Within LDA, ZrVCu [Imma] is found to have a theoretical band-gap energy of 0.0 eV.
Cd2Sn2AsSb3 [C2] (+3% uniaxial strain along [100], other dimensions held) was studied in GGA-PBEsol, where its energy difference ΔE with respect to the unstrained lattice equals 6.085 meV per atom and its applied uniaxial stress (σ > 0 for tension) equals 1.964 GPa.